First-principles data

Calculations on Cd substituting for In (site 2 of 2) in indium gallium aluminum nitride (InGaAlN₃) (Cm) (1 in every 6 substituted) with PBE yield a unit-cell parameter a of 12.28 angstrom, a unit-cell parameter b of 3.276 angstrom, a c-axis lattice parameter of 7.880 angstrom, an average bond length at the dopant site (4 nearest neighbors) of 2.208 angstrom and a change in cell volume per atom of 0.115 %. With HSE06, we obtain for the rock-salt CsCl (001) surface (d_slab = 6.9 Å) a calculated minimum direct energy gap of 5.797 eV. In the lab, bulk CsCl (Pm-3m) shows a band gap of 8.3 eV. With PBE, we obtain for niobium iridium germanide (NbIrGe) (Pnma) a density of states within about 0.4 eV of the Fermi energy of 0.486 states/eV per atom. Calculations on the (001) face of yttrium niobium oxide (YNbO₄) (P2/c) (d_slab = 10.5 Å) with SevenNet-l3i5 (machine-learned potential) yield an E_surf of 0.80 J m-2. Calculations on a sheet of Pt4O4SeS3 (P3m1) (2 layers) with LDA (remark: doubtful) yield a work function φ of 4.62 eV. Calculations on a sheet of InTe (R3m) (1 layer) with HSE06 yield an ionization energy of 5.88 eV. With HSE06@PBE, we obtain for Sn2SSe (Amm2) (remark: doubtful: the k-points may have missed a band edge, or a crossing of bands) a calculated minimum direct energy gap of 1.284 eV. With PBE, we obtain for the (110) face of tin lead sulfide (SnPb₂S₃) (I4/mmm) (d_slab = 8.9 Å) a calculated bandgap of 0.74 eV. Calculations on the (112̄0) face of magnesium zinc selenide (MgZnSe₂) (P3m1) (d_slab = 4.1 Å) with HSE06@PBE yield an ionization energy of 6.92 eV. Calculations on Ni substituting for Ag in AgCd₂CCl (Pm) (1 in every 6 substituted) with vdW-DF2 yield a total magnetic moment per cell of 1 μ_B and a highest spin magnetic moment among all atomic sites of 0.659 μ_B. Calculations on the (11-20) surface of PbCdTe2 (R-3m) (4.4 Å film) with PBEsol yield an E_surf of 0.21 J m-2. With PBE, we obtain for a (110) film of CuInAl (about 9 Å thick, with Mg for the outermost In) (remark: doubtful) a density of states within about 0.2 eV of the Fermi energy of 0.356 states/eV per atom. Calculations on magnesium vanadium oxide (MgV₂O₆) (C2/m) with PBE yield an atomic volume of 13.8 Å³ per atom. With r²SCAN, we obtain for a neutral Te vacancy (site 2 of 3) in SnGe3Te4 (Cm) (24-atom cell, from the pure elements) (remark: doubtful: it includes the strain energy of another functional's geometry) a formation energy of 1.34 eV. With PBE, we obtain for LiCuAgTeS₃I (P1) a density of 4.437 g/cm³, a mean nearest-neighbor separation of 2.432 angstrom, a unit-cell parameter a of 5.822 angstrom, a unit-cell parameter b of 5.864 angstrom, a c-axis lattice parameter of 5.888 angstrom and an average distance d_avg from Li to the 4 nearest atoms of 2.594 angstrom. Calculations on Bi2O2Te (I4/mmm) with MACE-MPA-0 (machine-learned potential) yield a formation enthalpy of -1.04 eV atom⁻¹.